BaCu$_{4}$Pt [P-6m2] by PET-OMAD-S (machine-learned potential) (remark: without LO-TO splitting) => highest phonon wavenumber at q = 0 (without LO–TO splitting) 224 cm^-1